DFT results

| Formula | Symmetry | Case | Method | Result | measured |
|---|---|---|---|---|---|
| Be2AlGaSi2N6 | P1 | - | HSE06 | lattice parameter a 5.126 Å; unit-cell parameter b 5.128 Å; c-axis length 5.620 Å; crystal density 3.882 g/cm³; average nearest-neighbor distance 1.764 Å | - |
| Y2C3N6 | R-3c | +2.4% biaxial strain in the (0001) plane | HSE06 | lattice parameter a 6.613 Å; c-axis length 29.25 Å; crystal density 2.679 g/cm³; average nearest-neighbor distance 1.428 Å; shortest Y–neighbor distance in the first coordination shell 2.354 Å; distance from yttrium to the furthest atom in its first coordination sphere 2.406 Å | - |
| In2PbCl2Br2 | C2/m | (001) in-plane biaxial strain of +1.2% | r2SCAN+rVV10 | lattice parameter a 15.55 Å; unit-cell parameter b 4.334 Å; c-axis length 7.435 Å; crystal density 4.839 g/cm³; average nearest-neighbor distance 2.980 Å; shortest Pb–neighbor distance in the first coordination shell 2.894 Å | - |
| In3Ga4Sb3As4 | R3m | (10-10) in-plane biaxial strain of -1% | r2SCAN | lattice parameter a 4.295 Å; c-axis length 72.94 Å; crystal density 5.554 g/cm³; average nearest-neighbor distance 2.554 Å; shortest As–neighbor distance in the first coordination shell 2.440 Å; distance from arsenic to the furthest atom in its first coordination sphere 2.629 Å | - |
| Sb2PTe3 | Cm | -1% uniaxial strain parallel to [001] | r2SCAN+D3(BJ) | lattice parameter a 49.29 Å; unit-cell parameter b 4.145 Å; c-axis length 7.129 Å; crystal density 6.043 g/cm³; average nearest-neighbor distance 2.769 Å; shortest P–neighbor distance in the first coordination shell 2.534 Å | - |
| Cu2ZnGeTe4 | C2 | - | r2SCAN | lattice parameter a 8.520 Å; unit-cell parameter b 11.98 Å; c-axis length 6.025 Å; crystal density 5.920 g/cm³; average nearest-neighbor distance 2.579 Å | Cu2ZnGeTe4 (stannite, I-42m): density = 6.067 g/cm³ (300 K, X-ray) |
| Nb4ZnC2As | P-6m2 | - | r2SCAN | lattice parameter a 3.251 Å; c-axis length 12.63 Å; crystal density 7.697 g/cm³; average nearest-neighbor distance 2.334 Å | - |
| NbGeO4 | Cmmm | (001) in-plane biaxial strain of +2% | r2SCAN | lattice parameter a 6.677 Å; unit-cell parameter b 6.788 Å; c-axis length 2.867 Å; crystal density 5.867 g/cm³; average nearest-neighbor distance 1.940 Å; shortest Nb–neighbor distance in the first coordination shell 2.060 Å | - |
| 6R-TaSe2 | - | - | rev-vdW-DF2 | lattice parameter a 3.460 Å; c-axis length 37.72 Å; crystal density 8.634 g/cm³; average nearest-neighbor distance 2.604 Å | a = 3.46, c = 37.9 Å (6R, phase reported at Ta excess x 0.03-0.25); TaSe2 (2H, P63/mmc): density = 8.66 g/cm³ |
| GaAl5N5Sb | P3m1 | (0001) in-plane biaxial strain of +1.5% | r2SCAN+rVV10 | lattice parameter a 3.147 Å; c-axis length 18.73 Å; crystal density 4.099 g/cm³; average nearest-neighbor distance 1.984 Å; shortest Sb–neighbor distance in the first coordination shell 2.768 Å; distance from antimony to the furthest atom in its first coordination sphere 3.147 Å | - |
| Ag4SiCO6 | Pm | - | r2SCAN | lattice parameter a 2.961 Å; unit-cell parameter b 10.23 Å; c-axis length 4.973 Å; crystal density 6.261 g/cm³; average nearest-neighbor distance 1.715 Å; interaxial angle β in the conventional cell 92.50 degrees | - |
| YSc2Pd3 | P4/mmm | +1.6% biaxial strain in the (001) plane | r2SCAN | lattice parameter a 3.397 Å; c-axis length 10.10 Å; crystal density 7.098 g/cm³; average nearest-neighbor distance 2.888 Å; shortest Pd–neighbor distance in the first coordination shell 2.840 Å; distance from palladium to the furthest atom in its first coordination sphere 3.397 Å | - |